Simulation summary

Cd₄SeTe₃ (No. 25), -3% biaxial strain in the (100) plane; WC; effective mass of electrons: 0.05 m_0
PbSeO₃, 2D sheet, -0.75% biaxial strain in its plane; PBEsol; effective mass of electrons: 1.11 m_0
Pb₂HfZrO₆ (No. 225); mBJ; effective mass of electrons: 0.34 m_0
β-Si3N4 (P63/m); LAK; effective mass of electrons: 0.50 m_0; vs lab value: Si3N4 (amorphous): electron mass = 0.5 m_e (film, approximate value)
Au₄Ga₄Se₆TeS (No. 38); PBEsol; effective mass of electrons: 0.47 m_0
CsRbF2 (P4/mmm); revPBE; effective mass of electrons: 0.45 m_0
Tl2Ge2Br3I3 (Cm); LAK; effective mass of electrons: 0.10 m_0
KAgBrI (No. 160), at 1.5 GPa; GLLB-SC; effective mass of electrons: 0.33 m_0